{"formula": "an O vacancy near the interface of Al2O3 on GaN(0001)", "case": "4.8 Å into the amorphous Al2O3 from interface 1, the Ga face, (0001), of GaN against Al2O3, at a site bonded to 3 Al", "xc": "HSE06", "remark": "one site in one model; a lower structure may be missing; this method missed its lab check", "transition level above valence band of GaN (+2/0) [eV]": 2.05, "transition level below conduction band of GaN (+2/0) [eV]": 1.16, "transition level above valence band of amorphous Al2O3 (+2/0) [eV]": 2.98, "transition level below conduction band of amorphous Al2O3 (+2/0) [eV]": 2.46}